First-principles data

[HSE06] hexagonal RbPbAs (rubidium lead arsenide) [No. 186]: mean electron mass = 0.24 electron masses
[PBEsol] cubic Nb-Sn compound NbSn [No. 221]: volume = 19.1 Å³ per atom
[PET-MAD-S 1.6 (machine-learned potential)] cubic AsBa4Te3 [No. 221]: lowest optical phonon at the zone centre (negative if imaginary) = 45.38 cm⁻¹
[vdW-DF-cx] L12 AuTi3: density of states within about 0.2 eV of the Fermi level = 1.599 states/eV per atom, mean Fermi velocity = 1.888 10⁵ m/s